Li2AgZnF8 (Cmmm, no. 65)
functional: r²SCAN
T_vis of a 10 nm film: 77 %
width of the hyperbolic frequency range: 0.96 eV
average interband ε₂ between 800 and 2500 nm: 1.2